Calculated properties

Formula, System, Theory, Remark, Charge-state transition level (+1/0) referenced to the VBM [eV], Charge-state transition level (+1/0) under the CBM [eV], Charge-state transition level (0/-1) referenced to the VBM [eV], Charge-state transition level (0/-1) under the CBM [eV]
rhombohedral BaTiO3, Sc-for-Ti substitution, r²SCAN with HSE06 band edges + a polaron self-interaction correction, less sure for a partly filled d or f shell; a charge may not be stable; the host's gap is unsure; this method missed its lab check, 0.44, 3.52, 0.46, 3.50